Crystal  System  Method  Remark  Si 2p3/2 XPS binding energy referred to the vacuum level of the surface before adsorption and calibrated to a single measured peak [eV]  Silicon 2p3/2 core-electron binding energy shift (ΔCEBE) from the same level in the substrate [eV]  ΔBE_initial(Si 2p3/2) vs. substrate peak [eV]  Relaxation contribution to the Si 2p3/2 chemical shift with respect to the substrate peak [eV]
clean Si(100)-p(2×2) with buckled dimers  Si atom (in ClH2Si; bonded to 2 H and Cl, and to Si of the surface) of reacted SiH2Cl2 (split into ClH2Si (on Si) and Cl (on Si)), adsorbed at an areal density of 0.85/nm²  r2SCAN ΔSCF on r2SCAN+rVV10 geometries  its lab check passed, but had no case like this; other products may be lower  106.03  1.78  0.68  1.10
amorphous SiO2 with 4.1 Si-CH3 per nm²  surface Si atom (bonded to 2 O and C; 1.8 Å below the adsorbate-free surface's top heavy atom) beside reacted atomic H (turned into CH4 (with CH3 from the slab, with no bond to the surface)), coverage 0.69 per nm²  r2SCAN ΔSCF on r2SCAN+rVV10 geometries  its lab check passed, but had no case like this; one small patch, and a learned potential made the glass; other products may be lower  106.88  -1.21  -0.92  -0.29